First-principles data

| formula | symmetry | system | theory | formation energy [eV per atom] | experimental value |
|---|---|---|---|---|---|
| NaLaTe2 | R-3m, No. 166 | - | DFT-r2SCAN | -1.7 | - |
| LaRh3B2 | P6/mmm | - | DFT-PBEsol | -0.7 | - |
| Cd2ZnS3 | Imm2, No. 44 | - | DFT-r2SCAN | -0.9 | - |
| K2Si4O9 | P-1 | - | DFT-HSE06 | -2.8 | formation enthalpy = -4315.8 kJ/mol (triclinic, 298 K) |
| Ni20Zn3B6 | Fm-3m, No. 225 | - | DFT-r2SCAN | -0.3 | - |
| Zr30Nb6C30N | P2/m, No. 10 | without spin polarization | DFT-r2SCAN | -0.9 | - |
| trirutile CrTa2O6 | P42/mnm, No. 136 | - | DFT-r2SCAN | -2.8 | - |
| ytterbium(II) fluoride | Fm-3m, No. 225 | without spin polarization | PBE0 | -3.9 | YbF2 (Fm-3m): formation enthalpy = -1184 kJ/mol (298 K) |
| K2RuONBr5 | Pnma, No. 62 | - | r²SCAN+rVV10 | -1.1 | - |
| strontium metaniobate | Fm-3m, No. 225 | - | r²SCAN+rVV10 | -3.1 | - |
| KCePd6Se8 | Pm-3 | - | DFT-r2SCAN | -0.8 | - |
| Sr5La5CuNi4O20 | P1, No. 1 | - | DFT-r2SCAN | -2.6 | - |
| FePd6Au | P4/mmm, No. 123 | - | DFT-r2SCAN | -0.1 | - |
| MnSn2O6 | P42/mnm, No. 136 | - | DFT-HSE06 | -1.6 | - |
| NbW7 | P4/mmm, No. 123 | - | DFT-r2SCAN | 0.0 | - |
| scandium digermanide | Cmcm, No. 63 | - | DFT-PBEsol | -0.7 | - |
| RbPd4S2 | P42/mnm, No. 136 | - | DFT-r2SCAN | -0.4 | - |
| Sb2Te3 | P-3m1 | no spin | r²SCAN+rVV10 | -0.1 | Sb2Te3 (rhombohedral, R-3m): formation enthalpy = -56.5 kJ/mol (298 K) |
| HfSe2S | P21/m | - | DFT-HSE06 | -1.2 | - |
| Tl2Hf5N3 | R-3m, No. 166 | - | DFT-r2SCAN | -1.2 | - |
| Zr2BS | R-3m, No. 166 | - | r²SCAN+rVV10 | -1.4 | - |
| Hf5CrSb2 | I4/mcm, No. 140 | - | DFT-r2SCAN | -0.4 | - |
| LiTa3O8 | P2, No. 3 | - | DFT-r2SCAN | -3.0 | - |
| Y2HfN | Immm, No. 71 | - | DFT-r2SCAN | -0.9 | - |